Simulation summary

Compound; System; Functional; Remark; Result
short-circuited TiN(111)/Hf₀.₅Zr₀.₅O₂(001)/TiN(111) capacitor with a polar Pca2_1 film and Ti-terminated electrodes; 8-cation-layer single-domain film, chemically ordered alloy, rock-salt TiN electrodes strained to match it, abrupt interfaces, polarization relative to cubic fluorite, O-enriched top interface (1/6 atom added per outermost cation), polarized toward the bottom electrode; LDA on r2SCAN+rVV10 geometries; "not checked against measurements; the film became distorted at an interface"; out-of-plane electric field in the film (negative if it opposes the polarization) -1.1 MV/cm
aqueous [Sr(H2PO4)(H2O)7]⁺; "square antiprismatic, singlet, ligand bound by 1 phosphoryl O, protonated at phosphoryl O ×2; ligand, in any protonation state: phosphate"; B3LYP-D4/C-PCM with no outer waters; -; "bond length from Sr to the ligand's phosphoryl O 2.537 Å; shortest bond length from Sr to water 2.615 Å; longest bond length from Sr to water 2.717 Å"